First-principles data

LDA on r2SCAN+rVV10 geometries run on slab model of the tetragonal HfO2 (112) surface (P42/nmc, free-standing, 8 cation layers), orientation given for a 3.6 × 3.6 × 5.2 Å bulk cell, 2×1 slab cell, adsorbate-free (remark: not checked against measurements; it may have no barrier to the lower form; only metastable) finished: E_surf (mean of both faces) = 1.9 J/m², ΔE_tot w.r.t. the bulk P21/c phase = 667.1 meV per cation, unsigned vacuum potential jump ΔV_vac between opposite faces = 0.00 eV
LDA on r2SCAN+rVV10 geometries run on Pca2_1 ZrO2 (100) slab in vacuum (6 cation layers), polar c axis, 2 O adsorbed as peroxide per 26 Å² cell on each surface (remark: not checked against measurements) finished: E_surf (mean of both faces, relative to the crystal and free O2 at 0 K) = 1.6 J/m², ΔE vs. bulk m-phase (P21/c) and free O2 at 0 K = 476.4 meV per cation, E(parent bulk) − E(monoclinic P21/c bulk) = 40.1 meV per cation, E_ads per O bound as peroxide (vs. bare film + O2, negative if favorable) = -0.086 eV, unsigned vacuum potential jump ΔV_vac between opposite faces = 0.00 eV
LDA on r2SCAN+rVV10 geometries run on unsupported (-111) nanosheet comprising 2 cationic layers of m-Hf0.5Zr0.5O2 (P21/c), Hf/Zr alternating plane by plane, lateral cell relaxed, areas of the unrelaxed cut, unpassivated (remark: not checked against measurements) finished: E_surf (mean of both faces) = 1.2 J/m², ΔE_tot w.r.t. the bulk P21/c phase = 819.4 meV per cation, unsigned vacuum potential jump ΔV_vac between opposite faces = 0.12 eV